First-principles data

Within PBEsol on r2SCAN geometries, a lanthanum atom occupying a titanium lattice site (La_Ti) in Ti2N in P42/mnm, tetragonal (chemical-potential range limited by precipitation of the pure elements or by vacancies forming spontaneously, without other compounds as competing phases) (remark: not checked against measurements) is found to have a heat of solution of bulk lanthanum at the Ti-rich limit of 4.26 eV and a heat of solution of bulk lanthanum at the N-rich limit of 2.05 eV.

Within DFT-r2SCAN, an extra Y atom in amorphous SiOₓ with x = 1.5 (charge 0, mean over cells' lowest sites) (remark: not checked against measurements; the glass is a bond-switching model) is found to have an insertion energy relative to bulk Y of 0.31 eV and a solution energy relative to a free yttrium atom of -3.80 eV.

an extra Co atom in amorphous TiSi2O6 (charge +1, Fermi level at mid-gap, mean over cells' lowest sites) was studied in PBEsol on r2SCAN geometries (remark: not checked against measurements; a learned potential made the glass; charge or spin leaves the guest in some cells; the glass settled further in some cells), where its insertion energy relative to bulk Co equals 1.69 eV and its solution energy relative to a free cobalt atom equals -4.13 eV.

Within DFT-r2SCAN, a sodium atom occupying a nickel lattice site (Na_Ni) in Ni2Al3 in P-3m1, trigonal (remark: not checked against measurements) is found to have a solution energy of Na relative to bulk Na and bulk Ni of 4.21 eV.

The manganese interstitial (Mn_i) in Ni3Si in Pm-3m, cubic was studied in PBEsol on r2SCAN geometries (remark: not checked against measurements; it pushes an atom of Ni off its site), where its heat of solution of Mn from bulk manganese equals 4.06 eV.

A silicon atom occupying a nitrogen lattice site (Si_N) in TaN in P-62m, hexagonal (chemical-potential range limited by precipitation of the pure elements or by vacancies forming spontaneously, without other compounds as competing phases) was studied in PBEsol on r2SCAN geometries (remark: not checked against measurements; may not be converged with the cell's size), where its heat of solution of bulk silicon at the Ta-rich limit equals 3.76 eV and its heat of solution of bulk silicon at the N-rich limit equals 6.45 eV.

Within DFT-r2SCAN, the lanthanum interstitial (La_i) in Ta4N5 in I4/m, tetragonal (remark: not checked against measurements; it pushes an atom of Ta off its site) is found to have a heat of solution of La from bulk lanthanum of 2.59 eV.

Within PBEsol on rescaled r2SCAN geometries, O trapped at a vacancy of Si in NiSi2 in Fm-3m (O next to 1 Si and 2 Ni, including the vacancy's formation, O taken from O2 gas, removed Si referred to the pure element) (remark: not checked against measurements) is found to have a dissolution energy neglecting zero-point vibrations of -0.58 eV and a heat of solution with the ZPE correction calculated in r2SCAN of -0.55 eV.

Within DFT-r2SCAN, an yttrium atom occupying a niobium lattice site (Y_Nb) in Nb4N3 in I4/mmm, tetragonal (lowest of the nonequivalent sites, elemental-reference or zero-vacancy-energy bounds for the rich limits, equilibrium with other compounds disregarded) (remark: not checked against measurements) is found to have a heat of solution of bulk yttrium at the Nb-rich limit of -0.60 eV and a heat of solution of bulk yttrium at the N-rich limit of -2.23 eV.

An antimony atom occupying a titanium lattice site (Sb_Ti) in Ti3SiC2 in P63/mmc, hexagonal (energetically preferred site among the inequivalent ones) was studied in optB86b-vdW on r2SCAN geometries (remark: not checked against measurements), where its solution energy of Sb relative to bulk Sb and bulk Ti equals 5.65 eV.

amorphous Ru72B28 with one added La atom (largest-void insertion with ionic relaxation, mean of the per-site values) was studied in RPBE on r2SCAN geometries (remark: not checked against measurements; a learned potential made the glass), where its insertion energy relative to bulk La equals 0.64 eV.

Within optB86b-vdW on r2SCAN geometries, a chromium atom occupying a tungsten lattice site (Cr_W) in WC in P-6m2, hexagonal (remark: not checked against measurements) is found to have a solution energy of Cr relative to bulk Cr and bulk W of 0.73 eV.

Within RPBE on r2SCAN geometries, a lanthanum atom occupying a niobium lattice site (La_Nb) in NbC in Fm-3m, cubic (remark: not checked against measurements; the ideal crystal is unstable in this method; may not be converged with the cell's size) is found to have a solution energy of La relative to bulk La and bulk Nb of 3.88 eV.

K on Si's site in NbSi2 in P6222 (rich limits set by the pure elements or spontaneous vacancies, ignoring other compounds) was studied in PBEsol on r2SCAN geometries (remark: not checked against measurements), where its heat of solution of bulk potassium at the Nb-rich limit equals 5.39 eV and its heat of solution of bulk potassium at the Si-rich limit equals 6.38 eV.

Within PBEsol on rescaled r2SCAN geometries, N trapped at a vacancy of Al in Ni3Al in Pm-3m (N next to 5 Ni, one Ni atom moved from its own site to a site of Al, including the vacancy's formation, N taken from NH3 with release of H2, removed Al referred to the pure element) (remark: not checked against measurements; run without spin, though r2SCAN would give the crystal moments) is found to have a dissolution energy neglecting zero-point vibrations of 4.05 eV and a heat of solution with the ZPE correction calculated in r2SCAN of 3.66 eV.

A germanium atom occupying an iridium lattice site (Ge_Ir) in IrAl in Pm-3m, cubic was studied in PBEsol on r2SCAN geometries (remark: not checked against measurements), where its solution energy of Ge relative to bulk Ge and bulk Ir equals 3.07 eV.